Calculated properties

At the r2SCAN level, Ni5MgSc4 (#123) shows a 400–700 nm absorption cross section per volume of a sphere in water in the small-particle limit of 21 μm²/μm³ and a 700–1350 nm absorption cross section per volume of a sphere in water in the small-particle limit of 7.6 μm²/μm³.